DFT results

r²SCAN on r²SCAN+rVV10 geometries predicts that P-doped 2H-WS2 (P63/mmc, 6.25% of S sites substituted, 2.3×10²¹ cm⁻³) (bulk layered crystal, periodic array of neutral dopants, at the undoped r2SCAN+rVV10 lattice, no spin-orbit coupling) (remark: not checked against measurements) has a ratio of free-hole concentration to dopant concentration of 1.